First-principles data

r²SCAN+rVV10 run on orthorhombic MgCu2GeSe4 in Pmn21, orthorhombic finished: modulus of rigidity (G) = 24 GPa, Young's modulus E = 64 GPa